First-principles data

At the r2SCAN+rVV10 with HSE06 band edges level, Pd(111)/tetragonal GeO2(100) (remark: this method failed a lab check: a barrier's change between two metals on one substrate) shows an electron injection barrier of 0.367 eV and a hole injection barrier of 3.38 eV.
According to r2SCAN+rVV10, α-W(110)/Ca3GeO(110) has a shortest nearest-neighbour distance across the interface of 2.10 Å and a potential step due to the interface dipole of 2.15 eV.
According to r2SCAN+rVV10, Cd(0001) on Zr-ended Zr2SnC(0001) (211 MAX structure) has an interface separation energy of 2.47 J m⁻², a work of adhesion W_ad (at most 2γ_metal) of 0.919 J m⁻², a Young–Dupré contact angle of 0 deg and a separation between the metal and substrate slabs of 2.53 Å.
At the DFT-r2SCAN level, SiO2/HfO2 (amorphous, oxide dipole layer with Li/Lu = 50/50) (remark: a learned potential made the glass) shows a ΔV_T of -0.632 V, an added stack thickness Δt of 1.68 Å and an E_form per cation w.r.t. crystalline oxide of -0.255 eV.
According to r2SCAN+rVV10, Pt(111)/NiB(111) has a work of separation per unit area of 4.20 J m⁻², a shortest nearest-neighbour distance across the interface of 2.02 Å and a contact potential difference (CPD) of 0.474 eV.
According to r2SCAN+rVV10, RbBr(110)/hexagonal CdSe(11-20) has a work of separation per unit area of 0.269 J m⁻², a shortest nearest-neighbour distance across the interface of 2.73 Å and a potential step due to the interface dipole of -1.28 eV.
At the r2SCAN with hybrid band edges level, an a-Hf0.8Ba0.2O1.8 gate dielectric on GaN (remark: a learned potential made the glass) shows a valence-edge offset (hole barrier) of 1.06 eV.
At the r2SCAN+rVV10 with HSE06 band edges level, R-3c Ga2O3(01-12) on R-3 ZnPtF6(01-12) shows a valence band lineup (Ga2O3 measured from ZnPtF6) of -0.282 eV and a conduction band lineup (Ga2O3 measured from ZnPtF6) of 0.0852 eV.